{"formula": "Na2TlInBr4", "sg": "P2/m, no. 10", "xc": "N12", "computed minimum direct energy gap [eV]": 2.647}
{"formula": "La2HfZrO7", "sg": "Cm", "xc": "MACE-MPA-0 (machine-learned potential)", "B0 [GPa]": 93}